Calculated properties

AM05 predicts that CdGaBiTe [Cm] has a density of states within about 0.4 eV of the Fermi energy of 0.074 states/eV per atom.

PBEsol gives RhPdBi4 [P4/mmm] an elastic stiffness c33 of 143.8 GPa, an elastic stiffness c44 of 19.86 GPa, a Poisson's ratio from the Hill-averaged bulk and shear moduli of 0.367, a speed of sound (longitudinal, polycrystalline) of 3.331 km s⁻¹, a polycrystalline shear wave velocity of 1.528 km s⁻¹ and a θD from the mean sound velocity of 175.4 K.